Na substituting for Ag (site 2 of 2) in Ag3AsS4 in Pmn21 (1 in 12) was studied in GW (G₀W₀@PBEsol), where its calculated largest eigenvalue gap in the neighborhood of the Fermi level equals 1.072 eV and its calculated HOMO-LUMO gap equals 1.072 eV.

MgCdCuZn3O6 in #143 was studied in DFT (PBEsol), where its ΔEf equals -1.36 eV per atom.

Lutetium incorporated on the niobium sublattice (Lu_Nb) in δ′-niobium mononitride in #194 (1 of 18 replaced) was studied in AM05, where its electronic DOS in a window of about ±0.4 eV centered on the Fermi energy equals 0.276 states/eV per atom.

Within MS1, N substituting for O (next to 1 Nb and 2 Ru) in RuNbO4 in P-421m (1 in 16) is found to have an electronic DOS in a window of about ±0.4 eV centered on the Fermi energy of 0.300 states/eV per atom.

Within HISS, palladium tetrafluoride (PdF4) in #43 is found to have a calculated lowest direct bandgap of 3.924 eV.

indium aluminum antimonide (InAl2Sb3) in #9 was studied in MACE-MPA-0 (machine-learned potential), where its ΔEf equals -0.15 eV per atom.

Within vdW-DF3-opt2, chalcopyrite zinc germanium arsenide is found to have a ΔEf of -0.13 eV per atom. Measurements on it find a formation enthalpy of -73.2 kJ/mol.

A (100)-oriented surface of copper hafnium sulfide (Cu2HfS3) in #11 (t_film = 6.0 Å) was studied in DFT (PBEsol), where its calculated Eg equals 0.61 eV.

HgGeSe(110) surface in #31 (t_film = 13.3 Å) was studied in HSE12, where its IP equals 4.94 eV.

Within DFT-LDA, TiNi2ZnAl4 in I4/mmm is found to have an electronic DOS in a window of about ±0.4 eV centered on the Fermi energy of 0.429 states/eV per atom.

The (110) surface of Ag5Al2 in I4/mmm (10.8 Å film) was studied in r2SCAN+D3(BJ)-ATM, where its calculated Eg equals 0.00 eV.

Within r2SCAN+SOC, ScHfCu intermetallic in #107 is found to have a calculated Eg of 0.00 eV.

Within HSE06 hybrid DFT, a neutral Zn-on-Ag antisite (next to 12 Ag, 1 Ca and 1 Zn) in CaAg11Zn in P-1 (26-atom cell, from the pure elements) (remark: doubtful: it includes the strain energy of another functional's geometry) is found to have a formation energy of 0.00 eV.

Within HSE06 hybrid DFT, copper incorporated on the germanium sublattice (Cu_Ge) in magnesium germanium arsenide (MgGeAs2) in #122 (1 of 10 replaced) (remark: doubtful: it includes the strain energy of another functional's geometry) is found to have a substitutional energy of 2.80 eV.

yttrium monosilicide (YSi) in #11 was studied in r2SCAN+SOC, where its calculated Eg equals 0.00 eV. Measurements on YSi (Cmcm) find a band gap of 0 eV (metallic, no gap).

A (110)-oriented surface of calcium gold germanide (Ca5Au4Ge) in #123 (t_film = 7.5 Å) was studied in PET-OMat-S (machine-learned potential), where its specific surface energy equals 0.51 J/m2.

Within HSE06 hybrid DFT, Hf4Mn2Fe3Co3 intermetallic in #2 (remark: doubtful: it includes the strain energy of another functional's geometry) is found to have an energy of mixing ΔE_mix (reference states: Hf2MnCo3 and Hf2MnFe3, both in space group R-3m) of -10.58 meV per atom.

MgCu2SiS2Se2 in C2 was studied in r2SCAN meta-GGA, where its calculated largest eigenvalue gap in the neighborhood of the Fermi level equals 1.682 eV and its calculated HOMO-LUMO gap equals 1.682 eV.

As substituting for S (5-fold site) in SrSnS3 in Cmcm (1 in 18) was studied in HSE06 hybrid DFT, where its calculated largest eigenvalue gap in the neighborhood of the Fermi level equals 1.002 eV, its calculated HOMO-LUMO gap equals 1.002 eV, its M_tot per cell equals 1 μ_B and its highest spin magnetic moment among all atomic sites equals 0.517 μ_B.

A (110)-oriented surface of WPt5Cu4 intermetallic in #123 (t_film = 7.8 Å) was studied in PET-OMat-S (machine-learned potential), where its specific surface energy equals 1.95 J/m2.

NbPt7 intermetallic in #12 was studied in DFT (PBEsol), where its electronic DOS in a window of about ±0.4 eV centered on the Fermi energy equals 0.816 states/eV per atom.

Within PET-OMat-S+D3(BJ) (machine-learned potential), Hg2SeS in #11 is found to have a K0 of 22 GPa.

BaPt4In intermetallic in #216 was studied in mBEEF (remark: doubtful), where its electronic DOS in a window of about ±0.4 eV centered on the Fermi energy equals 0.348 states/eV per atom.

Within r2SCAN meta-GGA, lanthanum cobalt antimonide (La3Co3Sb) in #176 is found to have a net magnetic moment μ of 0.42 μB per atom.